First-principles data

We ran ωB97X on MnPt₃O₈ (space group R3̄m) and found that its strong optical absorption onset E_onset at 10 μm⁻¹ is 8.624 eV, its spectral reflectance at 589 nm is 12.54 %, its index of refraction n for 589 nm light is 2.097, its extinction coefficient at 589 nm is 0.000, its index of refraction n for 193 nm light is 2.339 and its extinction coefficient at 193 nm is 0.000.

We ran mBJ on HfV₂WO₁₀ (space group P4) (at 10 GPa) and found that its strong optical absorption onset E_onset at 10 μm⁻¹ is 3.755 eV, its spectral reflectance at 589 nm is 18.38 %, its index of refraction n for 589 nm light is 2.500, its extinction coefficient at 589 nm is 0.029, its index of refraction n for 193 nm light is 1.846 and its extinction coefficient at 193 nm is 1.084.

We ran TASK on PbTiS₃ (space group Pm3̄m) and found that its strong optical absorption onset E_onset at 10 μm⁻¹ is 1.191 eV, its spectral reflectance at 589 nm is 50.95 %, its index of refraction n for 589 nm light is 4.627, its extinction coefficient at 589 nm is 2.464, its index of refraction n for 193 nm light is 1.125 and its extinction coefficient at 193 nm is 2.064.

We ran r2SCAN on Pb₆S₂SeTe₃ (space group C2/m) (+1.5% biaxial strain in the (001) plane) and found that its strong optical absorption onset E_onset at 10 μm⁻¹ is 1.633 eV, its spectral reflectance at 589 nm is 56.11 %, its extinction coefficient at 589 nm is 2.021, its index of refraction n for 193 nm light is 0.877 and its extinction coefficient at 193 nm is 1.322.

When high-temperature barium metasilicate (-2.4% biaxial strain in the (001) plane) is calculated with r2SCAN, the strong optical absorption onset E_onset at 10 μm⁻¹ is 6.628 eV, the spectral reflectance at 589 nm is 7.131 %, the index of refraction n for 589 nm light is 1.729, the extinction coefficient at 589 nm is 0.000, the index of refraction n for 193 nm light is 2.136 and the extinction coefficient at 193 nm is 0.092. Experiment gives unstrained BaSiO3 (P212121) a refractive index of 1.67.

When NaLiHfTeO₆ (space group R3) is calculated with DD-PBE0, the strong optical absorption onset E_onset at 10 μm⁻¹ is 6.898 eV, the spectral reflectance at 589 nm is 7.222 %, the index of refraction n for 589 nm light is 1.735, the extinction coefficient at 589 nm is 0.000, the index of refraction n for 193 nm light is 2.070 and the extinction coefficient at 193 nm is 0.032.

When SrGeP2O8 (space group C2/m) (+2.4% biaxial strain in the (001) plane) is calculated with DD-r²SCANH, the strong optical absorption onset E_onset at 10 μm⁻¹ is 9.226 eV, the spectral reflectance at 589 nm is 4.808 %, the index of refraction n for 589 nm light is 1.562, the extinction coefficient at 589 nm is 0.000, the index of refraction n for 193 nm light is 1.650 and the extinction coefficient at 193 nm is 0.000.

We ran PBEsol on Ca5Bi2O2 (space group P4/mmm) (+2.4% biaxial strain in the (001) plane) and found that its strong optical absorption onset E_onset at 10 μm⁻¹ is 1.507 eV, its spectral reflectance at 589 nm is 33.17 %, its index of refraction n for 589 nm light is 3.312, its extinction coefficient at 589 nm is 1.109, its index of refraction n for 193 nm light is 0.973 and its extinction coefficient at 193 nm is 1.590.